| Formula | Symmetry | System | Method | Result |
|---|---|---|---|---|
| Hf2SSe3 | - | two-dimensional (2D) nanosheet | LDA | mean distance to the nearest neighbour 2.588 Å; height between the outermost atoms 3.166 Å; lattice constant a 7.315 Å; mean distance from S to its 3 nearest neighbours 2.521 Å; mean distance from Se to its 3 nearest neighbours 2.639 Å |
| (11-20)-oriented AlLiS2 surface | R3m | film 3.8 angstroms in thickness | GGA-PBE | mean distance to the nearest neighbour 2.335 Å; distance between the film's outermost nuclei 2.045 Å; shortest distance between two atoms 2.296 Å |
| (100)-oriented NaSbZn surface | P4/nmm | film 4.5 angstroms in thickness | GGA-PBE | mean distance to the nearest neighbour 2.795 Å; distance between the film's outermost nuclei 2.329 Å; shortest distance between two atoms 2.666 Å |
| Ga8S4Se3Te | - | two-dimensional (2D) nanosheet | r²SCAN | mean distance to the nearest neighbour 2.414 Å; height between the outermost atoms 4.916 Å; lattice constant a 7.438 Å; mean distance from Se to its 3 nearest neighbours 2.439 Å; mean distance from Te to its 3 nearest neighbours 2.608 Å |
| CdCl2 | R-3m | two-dimensional (2D) nanosheet, 2-layer slab | r2SCAN+D3(BJ) | mean distance to the nearest neighbour 2.640 Å; height between the outermost atoms 8.755 Å; mean spacing of the layers 5.875 Å |
| Hf2Au | I4/mmm | (110) surface, 9.1 Å film | GGA-PBEsol | mean distance to the nearest neighbour 2.854 Å; distance between the film's outermost nuclei 6.670 Å; shortest distance between two atoms 2.823 Å |
| (110)-oriented AlCdCuMn surface | P4mm | film 8.0 angstroms in thickness | GGA-PBEsol | mean distance to the nearest neighbour 2.564 Å; distance between the film's outermost nuclei 6.360 Å; shortest distance between two atoms 2.470 Å |
| (100)-oriented NbO4V surface | Imm2 | film 4.0 angstroms in thickness | GGA-PBE | mean distance to the nearest neighbour 1.839 Å; distance between the film's outermost nuclei 2.377 Å; shortest distance between two atoms 1.831 Å |
| (010)-oriented B2FeNi surface | Pmc21 | film 11.7 angstroms in thickness | GGA-PBEsol | mean distance to the nearest neighbour 1.926 Å; distance between the film's outermost nuclei 10.61 Å; shortest distance between two atoms 1.689 Å |
| (110)-oriented NV surface | F-43m | film 7.7 angstroms in thickness | LDA | mean distance to the nearest neighbour 1.825 Å; distance between the film's outermost nuclei 6.505 Å; shortest distance between two atoms 1.785 Å |
| (111)-oriented Fe3Ge surface | Pm-3m | film 8.3 angstroms in thickness | GGA-PBEsol | mean distance to the nearest neighbour 2.497 Å; distance between the film's outermost nuclei 6.651 Å; shortest distance between two atoms 2.482 Å |
| AuZn | P63/mmc | (10-10) surface, 13.6 Å film | GGA-PBEsol | mean distance to the nearest neighbour 2.580 Å; distance between the film's outermost nuclei 11.67 Å; shortest distance between two atoms 2.517 Å |